Calculated properties

Al3Pd4La2(010) slab (space group Cmce) by r²SCAN => specific surface energy 1.13 J/m²
filled skutterudite LaRu4As12 (space group Im-3), (110) surface by r²SCAN => specific surface energy 1.28 J/m²
Au2CaSi(211) slab (space group Pnma) by r²SCAN (remark: perhaps lowered by a distortion) => specific surface energy 0.78 J/m²
TlPd6Zr(001) slab (space group P4/mmm) by r²SCAN => specific surface energy 1.20 J/m²